DFT results

r²SCAN run on rhombohedral copper cobalt palladium selenide CuCo₃Pd₂Se₈ (R3m) finished: unscreened plasma energy of free electrons = 2.60 eV, least unscreened plasma energy over polarisations = 2.47 eV, lowest plasmon = 20.22 eV, sunlight absorbed by an opaque piece = 50 %, daylight through a 10 nm film = 27 %, width of hyperbolic range = 0.00 eV
r²SCAN run on orthorhombic scandium zirconium carbide ScZr₂C₂ (Immm) finished: interband ε2 (3 eV) = 10, interband ε2 (5 eV) = 9.8
r²SCAN run on half-Heusler UPtSn finished: plasma frequency = 0.59 eV, rms Fermi velocity = 1.19 ×10⁵ m/s, resistivity times mean free path = 246 ×10⁻¹⁶ Ω m²
r²SCAN run on rhombohedral nickel copper phosphide NiCu₂P (R3m) finished: plasma frequency = 5.25 eV, rms Fermi velocity = 5.36 ×10⁵ m/s, resistivity times mean free path = 10.7 ×10⁻¹⁶ Ω m², lowest plasma frequency = 2.85 eV, highest plasma frequency = 6.10 eV, resistivity times mean free path along best axis = 8.18 ×10⁻¹⁶ Ω m²
r²SCAN run on La2Rh3Ge (R-3m) finished: absorption of a small sphere in water (400 to 700 nm) = 14 μm²/μm³, absorption of a small sphere in water (700 to 1350 nm) = 4.7 μm²/μm³
r²SCAN run on monoclinic Pd₈InAl₂ intermetallic (C2/m) finished: interband ε2 (3 eV) = 9.3, interband ε2 (5 eV) = 5.3
r²SCAN run on La2Ni4PdAs3 (P-4m2) finished: unscreened plasma energy of free electrons = 3.04 eV, least unscreened plasma energy over polarisations = 1.73 eV, lowest plasmon = 14.54 eV, sunlight absorbed by an opaque piece = 49 %, daylight through a 10 nm film = 31 %, width of hyperbolic range = 0.00 eV
r²SCAN run on cubic La₅Ru₃Zn₂ intermetallic (I2₁3) finished: shear modulus = 19.1 GPa, Young's modulus = 52.7 GPa, Poisson ratio = 0.38, density = 7.83 g/cm³, hydrostatic bulk modulus = 73.3 GPa, universal anisotropy index = 0.40
r²SCAN run on VGa3 (I4/mmm) finished: electrons per atom (filled shells, V 3d) = 4.1, band centre from the Fermi level (filled shells, V 3d) = -1.73 eV, electrons per atom (filled shells, Ga 4s) = 1.0, band centre from the Fermi level (filled shells, Ga 4s) = -6.99 eV, electrons per atom (filled shells, Ga 4p) = 2.1, band centre from the Fermi level (filled shells, Ga 4p) = -4.66 eV
r²SCAN run on VFe4Ga3 (Fmmm) finished: net moment = 0.00 μB per atom
r²SCAN run on hexagonal Sc₈NiIn₃ intermetallic (P6₃mc) finished: mean Bader charge (Sc) = 1.30 e, mean Bader charge (Ni) = -3.07 e, mean Bader charge (In) = -2.44 e
r²SCAN run on monoclinic strontium cerium protactinium oxide Sr₂CePaO₆ (P2₁/c) finished: other spins edge below the valence band top = 3.53 eV, other spins edge above the conduction band bottom = 0.01 eV
r²SCAN run on SrCaZn2Ga2 (P-3m1) finished: volume = 22.6 Å³ per atom
r2SCAN+rVV10 run on orthorhombic potassium barium mercury arsenide K₂BaHgAs₂ (Pmc2₁) finished: colour CIELAB (L*) = 66, colour CIELAB (a*) = 1, colour CIELAB (b*) = 2, colour CIELAB (C*) = 3
r²SCAN run on tetragonal strontium platinum copper phosphide Sr₂Pt₄CuP₃ (P4̄m2) finished: colour CIELAB (L*) = 74, colour CIELAB (a*) = -1, colour CIELAB (b*) = 2, colour CIELAB (C*) = 2
r²SCAN run on orthorhombic SrPt₅Ga₂ intermetallic (Immm) finished: absorption of a small sphere in water (400 to 700 nm) = 14 μm²/μm³, absorption of a small sphere in water (700 to 1350 nm) = 5.1 μm²/μm³